Simulation summary

## amorphous Si3N4 with 4.3 NH2 and 4.3 NH per nm², band of the Si-N stretch of NH2 bonded to Si (mixed with the motion of the slab's own bonds; the higher in wavenumber of 2 such; 4 modes per cell) at the reacting site before the step N-H* + SiMe3(NMe2) → N-SiMe3* + HNMe2, 1.2 nm² cell
r2SCAN+rVV10 results
remark: not checked against measurements; one small patch, and a learned potential made the glass
infrared intensity (per cell, field normal to the surface): 74 km/mol

## α-cristobalite SiO2(101) with 4.9 single silanols per nm², band of the bend of OH bonded to Si (the higher in wavenumber of 2 such; one mode per cell) at the reacting site after the step O-HfBr3* + NH3 → O-HfBr2(NH2)* + HBr (earlier: HfBr4 binds at O-H and loses Br as HBr), 1.6 nm² cell
PBEsol results
remark: not checked against measurements; another conformer than in r2SCAN+rVV10; the product may have lower forms
infrared intensity (per cell, field normal to the surface): 13 km/mol

## α-Al₂O₃(0001) (hydroxylated, bridging OH: 15.3 nm⁻²), band of the umbrella of CH3 bonded to Al (the lower in wavenumber of 2 such; one mode per cell) at the reacting site after the step O-SiMe3* + Al2Me6 → O-Al2Me5* + SiMe4 (earlier: SiMe3(NMe2) binds at O-H and loses NMe2 as HNMe2), supercell cross-section 1.4 nm²
PBEsol results
remark: not checked against measurements; the product may have lower forms; rough, from few k-points
infrared intensity (per cell, summed over both in-plane directions): 190 km/mol

## bare Ru(0001), band of the C-C stretch of CH3 bonded to C (the 3rd highest in wavenumber of 4 such; one mode per cell) at the reacting site after the step SiH3(NiPr2) → SiH3* + NiPr2*, 1.0 nm² cell
rev-vdW-DF2 results
remark: not checked against measurements; the product may have lower forms
infrared intensity (per cell, field normal to the surface): 0.0 km/mol

## otherwise hydrogen-terminated Si(110) surface, band of the bend of GeH bonded to Ge and two Si (2 modes per cell) at the reacting site after the step SiH3CH3(g) → SiH2CH3* + H* (at two bonded surface atoms (bare Ge and bare Ge)), supercell cross-section 1.3 nm²
r2SCAN+rVV10 results
remark: not checked against measurements; the product may have lower forms
infrared intensity (per cell, field normal to the surface): 1.1 km/mol